First-principles data

[PBEsol on rescaled r2SCAN geometries] copper (Cu) in Fm-3m, freestanding (100) thin film (t = 1.07 nm), 6 atomic layers, with 7.8 N atoms/nm² adsorbed in an ordered layer on the top face (remark: not checked against measurements): adsorption energy per N atom relative to ½ N2 (negative = bound, no ZPE) = 0.00 eV